Computed values

According to hybrid DFT (HSE06), PtSiS3 [C2/m] (remark: doubtful: it includes the strain energy of another functional's geometry) has a formation energy of -0.67 eV/atom.

At the PBEsol+DMFT level, VWTaO6 [#102] (remark: not the ground state) shows a largest lasting moment of a d shell in the paramagnet of 2.741 μB and a largest instantaneous moment of a d shell of 2.908 μB.

At the SevenNet-0 (machine-learned potential) level, CuAl4InO8 [#160] (remark: without LO-TO splitting) shows a highest zone-center phonon frequency of 695 cm-1.

According to DFT (r2SCAN), Be2AsN3 [Cmc21] (at 10 GPa) (remark: without LO-TO splitting) has a highest zone-center phonon frequency of 885 cm-1.

At the DFT (r2SCAN) level, CsRbIBr [Imm2] shows a volume of 49.7 Å³/atom.

At the DFT (PBEsol) level, Ga5P4Bi [#160] shows a formation energy of -0.24 eV/atom.

At the DFT (r2SCAN) level, Ag3Cu2 [#12] shows a volume of 15.0 Å³/atom.

According to DFT (r2SCAN), Cs2Na2STe [P4mm] has a hole mass (harmonic mean over directions) of 1.164 m_e.

According to EAM (force field), TiTaNi [#69] (remark: without LO-TO splitting) has a highest zone-center phonon frequency of 326 cm-1.

At the WC level, IrPd3 [#221] shows a volume of 14.5 Å³/atom.

At the AM05 level, iron dicarbide [#58] (keeping the FeN2 lattice) shows a calculated band gap of 0.00 eV.

At the DFT (r2SCAN) level, LaCoAl5 [#123] (external pressure of 1.5 GPa) (remark: without LO-TO splitting) shows a highest zone-center phonon frequency of 390 cm-1.

At the hybrid DFT (HSE06) level, Ru2Pt [#71] shows a density of states within about 0.2 eV of the Fermi level of 0.575 states/eV per atom and a mean Fermi velocity of 6.441 10⁵ m/s.

According to DFT (r2SCAN), AgSnSb [Ima2] has a volume of 24.1 Å³/atom.

At the HISS level, CuGaSeTe [#24] shows a volume of 24.5 Å³/atom.

According to vdW-DF2, Cd3HgSe2Te2 [P3m1] has a formation energy of -0.39 eV/atom.